DFT results

According to HSE06+BSE, SnGeSi$_2$O$_8$ in No. 10 has a refractive index at 589 nm with excitons of 1.900.
According to HSE06+BSE, c-boron monophosphide (+2% strain applied along the [110] axis) has a refractive index at 589 nm with excitons of 3.230. Experimentally, unstrained BP (F-43m) has a refractive index of 3.26 (at 514.5 nm, 298 K, Brewster angle).
According to HSE06+BSE, MgO (magnesium monoxide) in No. 225 (+3% shear deformation between [001] and [110]) has a refractive index at 589 nm with excitons of 1.849. As measured, unstrained MgO (Fm-3m) has a refractive index of 1.7366 (at 589 nm, isotropic).
According to HSE06+BSE, BeZnSe$_2$ in No. 160 (+3% [0001] uniaxial strain, lateral dimensions fixed) has a refractive index at 589 nm with excitons of 2.756.
At the HSE06+BSE level, Ba$_2$ZrPbO$_6$ in No. 225 shows a refractive index at 589 nm with excitons of 2.227.
At the HSE06+BSE level, Rn in No. 194 (under 3 GPa) shows a refractive index at 589 nm with excitons of 1.996.
According to HSE06+BSE, MgBeZn2S4 in P3m1 has a refractive index at 589 nm with excitons of 2.377.
At the G0W0+BSE level, CaGeO3 perovskite in Pnma (-2.25% biaxial strain in the (100) plane, other dimensions held) shows a refractive index at 589 nm with excitons of 1.916.